Simulation summary

Formula; System; Functional; Remark; Segregation energy from a substitutional site in bulk WSi2 (negative if bound) (most stable site) [eV]
Ta substituting for W at the (211) twin boundary in C11b WSi2; one solute atom per 0.85 nm²; RPBE; not checked against measurements; -0.23